Task: estimate the HSE06 hybrid DFT result for Mo on Mg's site in MgZn3Se4 (space group P-43m) (an ordered alloy).
Answer: zero-phonon line energy E_ZPL for capture of an electron by the defect with charge +2 1.62 eV, E_rel (e⁻ capture at q = +2) 0.50 eV, avg. phonon energy (e⁻ capture at q = +2) 23 meV, HR factor S, lower limit (e⁻ capture, charge state +2) 21.6, classical activation energy for non-radiative electron capture by a centre of charge +2 0.63 eV and PL band maximum ħω_max for radiative capture of a CBM electron in charge state +2 1.12 eV